DFT results

1. ZrNiPtIn (F$\bar{4}$3m): DFT (r2SCAN) electrons per atom (filled shells, Zr 4d) 3.0, band centre from the Fermi level (filled shells, Zr 4d) -3.00 eV, electrons per atom (filled shells, Ni 3d) 8.9, band centre from the Fermi level (filled shells, Ni 3d) -1.66 eV, electrons per atom (filled shells, Pt 5d) 8.9, band centre from the Fermi level (filled shells, Pt 5d) -4.01 eV